Calculated properties

Within r2SCAN+rVV10, NaScTiO4 [Pmc2_1] is found to have an atomic volume of 10.8 A^3/atom.

LaMoN3 [C2/c] was studied in r2SCAN meta-GGA, where its minimum anti-site pair energy equals 3.93 eV.